amorphous-phase HfO₂, θ(F) = 6.7 nm⁻², reaction Hf* + pyridine(g) → Hf(py)* (py = pyridine) at a top Hf atom (originally bonded to 5 F and 1 O), 1.19 nm² surface cell by RPBE//r2SCAN+rVV10 (remark: not checked against measurements; a state may be metastable; one patch of a glass that a learned potential made; the surface is metastable, as it has a lower form) → reaction energy of the ligand uptake step -0.10 eV
α-AlF₃(011̄2) with one extra AlF₃ formula unit, reaction Al(NMe2)* + F* + Ga(NMe2)3(g) → Al(NMe2)2* + GaF(NMe2)2(g) at the added Al atom (originally bonded to 5 F), 1.92 nm² surface cell by ωB97M-V//r2SCAN+rVV10 (remark: not checked against measurements) → reaction energy of the ligand uptake step 0.05 eV
GaF₃(011̄2) surface with one added formula unit of GaF₃, reaction Ga(hfac)2* + F* + Hhfac(g) → Ga(hfac)3* + HF(g) at the added Ga atom (originally bonded to 6 F), 2.01 nm² surface cell by r2SCAN+rVV10 (remark: not checked against measurements; a state may be metastable) → reaction energy of the ligand uptake step 0.05 eV
fluorinated monoclinic ZrO₂(1̄11) surface at a F coverage of 18.0 nm⁻², reaction Zr(OCH3)2* + F* + CH3OH(g) → Zr(OCH3)3* + HF(g) at a top Zr atom (originally bonded to already come out onto the surface, 6.4 Å from its site, and has 6 F), on a reconstructed surface, cell area 1.33 nm² by HSE06-D3(BJ)//r2SCAN+rVV10 (remark: not checked against measurements; includes a rearrangement of the surface; the surface has many rebuilt forms, and lower ones may exist; the surface is metastable, as it has a lower form) → reaction energy of the ligand uptake step 0.19 eV
β-ZrF4(-111), reaction Zr* + F* + SiBr4(g) → ZrBr* + SiFBr3(g) at a top Zr atom (originally bonded to 6 F), 1.80 nm² cell by RPBE//r2SCAN+rVV10 (remark: not checked against measurements) → reaction energy of the ligand uptake step -0.08 eV
fluorinated α-Al₂O₃(0001) with 10.2 F/nm², reaction Al* + F* + SiH4(g) → AlH* + SiH3F(g) at a top Al atom (originally bonded to 3 F and 3 O), on a reconstructed surface, cell area 1.37 nm² by r2SCAN+rVV10 (remark: not checked against measurements; a state may be metastable; the starting site has a lower form; the surface has many rebuilt forms, and lower ones may exist) → reaction energy of the ligand uptake step 0.73 eV
HfF₄(100) surface, reaction HfBr2* + F* + SiBr4(g) → HfBr3* + SiFBr3(g) at a top Hf atom (originally bonded to 6 F), 1.52 nm² surface cell by rev-vdW-DF2//r2SCAN+rVV10 (remark: not checked against measurements; a state may be metastable) → reaction energy of the ligand uptake step 0.19 eV
fluorinated (101̄0) facet of wurtzite-phase ZnO carrying 11.9 F per square nanometre, reaction Zn* + F* + HCOOH(g) → Zn(HCOO)* + HF(g) at a top Zn atom (originally bonded to 4 F and 1 O), 1.34 nm² surface cell by r2SCAN+rVV10 (remark: not checked against measurements; the surface is metastable, as it has a lower form) → reaction energy of the ligand uptake step -0.27 eV
HfF₄(100) surface, reaction Hf* + THF(g) → Hf(THF)* at a top Hf atom (originally bonded to 6 F), 1.52 nm² surface cell by rev-vdW-DF2//r2SCAN+rVV10 (remark: not checked against measurements) → reaction energy of the ligand uptake step -1.48 eV
amorphous AlOF model, reaction Al(NH3)* + NH3(g) → Al(NH3)2* at a top Al atom (originally bonded to 4 F and 2 O), on a reconstructed surface, cell area 1.39 nm² by rev-vdW-DF2//r2SCAN+rVV10 (remark: not checked against measurements; a state may be metastable; one site of one small amorphous model) → reaction energy of the ligand uptake step -0.10 eV
ZnF₂(110) surface with one added formula unit of ZnF₂, reaction Zn(CH3)* + F* + Al(CH3)3(g) → Zn(CH3)2* + AlF(CH3)2(g) at the added Zn atom (originally bonded to 5 F), 1.65 nm² surface cell by RPBE//r2SCAN+rVV10 (remark: not checked against measurements; a state may be metastable) → reaction energy of the ligand uptake step 0.32 eV